Simulation summary

ordered Sc0.5Ga0.5N (R-3m, rhombohedral) / vdW-DF-cx / calculated smallest direct gap 1.267 eV
cubic barium metatitanate, +2% axial strain in the [001] direction / DFT-PBE / calculated smallest direct gap 1.862 eV [experimental value: unstrained BaTiO3 (Pm-3m): band gap 3.41 eV (thermal gap from high-temperature equilibrium conductivity (above 600 C), conductivity minimum vs PO2)]